Computed values

r²SCAN predicts that NaTmGe (space group No. 62) (remark: 4f moments left out) has a net magnetization of 0.00 μB/atom.
r²SCAN gives In₂WN₄ (space group No. 74) a formation energy of -0.18 eV/atom.
When HfO2 (Fm-3m) is measured, the density is 10.3 g/cm³ (fluorite, high-temperature phase). When HfO2 (phase not stated) is measured, the cohesive energy is 7.815 eV per atom (heats of formation). r²SCAN gives cubic HfO2 (space group Fm-3m) a crystallographic density D_x of 10.80 g/cm³, an E_hull (compound itself excluded from the hull) of 81 meV/atom and a cohesion energy of 7.74 eV/atom.
r²SCAN gives Na₃FeSc₂Ir₂O₉ (space group No. 194) a cell volume per atom of 11.3 A^3/atom.
r²SCAN predicts that ZnZrN₂ (space group No. 33) has a crystallographic density D_x of 5.66 g/cm³, an E_hull (compound itself excluded from the hull) of 59 meV/atom and a cohesion energy of 5.25 eV/atom.
r2SCAN+rVV10 gives SnTa₄WO₁₄ (space group No. 9) (spin-unpolarized) a cell volume per atom of 12.3 A^3/atom.
r2SCAN+rVV10 gives Cu₂NiWS₆ (space group No. 4) a crystallographic density D_x of 4.64 g/cm³, an E_hull (compound itself excluded from the hull) of 75 meV/atom and a cohesion energy of 4.46 eV/atom.
r2SCAN+rVV10 gives Na₂HgGe (space group No. 194) a bulk modulus of 33 GPa.